Simulation summary

- KSrMg4 (F-43m): HSE (remark: doubtful: it includes the strain energy of another functional's geometry) enthalpy of formation 0.05 eV atom⁻¹
- SrAgO2 (C2/m): LDA enthalpy of formation -1.76 eV atom⁻¹
- La2Ir2Ni (Immm): PET-OMat-S (machine-learned potential) enthalpy of formation -0.59 eV atom⁻¹
- ScGaBi2S6 (Pm): r²SCAN enthalpy of formation -0.90 eV atom⁻¹
- L12 Ag3Mg (Pm-3m): vdW-DF3-opt1 enthalpy of formation -0.17 eV atom⁻¹
- Ni4InSb (C2/m): AM05 (remark: doubtful: it includes the strain energy of another functional's geometry) enthalpy of formation -0.08 eV atom⁻¹
- AgCu (Pm-3m): MACE-MPA-0 (machine-learned potential) enthalpy of formation 0.12 eV atom⁻¹
- TiRhCu2 (P4/mmm): HSE enthalpy of formation -0.32 eV atom⁻¹
- Mg2Cd3Se3Te2 (R3m): PBEsol+D3(BJ) (remark: doubtful: it includes the strain energy of another functional's geometry) enthalpy of formation -0.60 eV atom⁻¹
- Mg2HgZnSe4 (P3m1): GGA-PBEsol enthalpy of formation -0.81 eV atom⁻¹
- SrLaCo2N2 (P-4m2): TPSS (remark: doubtful: it includes the strain energy of another functional's geometry) enthalpy of formation -0.60 eV atom⁻¹
- TiPtS2Se2 (P-3m1): revTPSS (remark: doubtful: it includes the strain energy of another functional's geometry) enthalpy of formation -0.80 eV atom⁻¹
- CdAl2S4 (R-3m): r2SCAN+rVV10 (remark: doubtful: it includes the strain energy of another functional's geometry) enthalpy of formation -1.12 eV atom⁻¹
- In5N2PAs2 (Cm): r²SCAN enthalpy of formation -0.13 eV atom⁻¹
- SnO2 (I-4): LDA (remark: doubtful: it includes the strain energy of another functional's geometry) enthalpy of formation -1.51 eV atom⁻¹ [observed: SnO2 (tetragonal, P42/mnm): formation enthalpy = -580.7 kJ/mol, or -2.006 eV/atom (298 K)]
- AcCuSO6 (P312): GGA-PBEsol enthalpy of formation -1.60 eV atom⁻¹